{"formula": "hexafluoroacetylacetone (enol) adsorbed on bare Pt(111)", "case": "coverage 0.94 per nm², intact", "xc": "rev-vdW-DF2", "shortest bond length between an C atom of the adsorbate and an Pt atom of the surface [Å]": 2.13}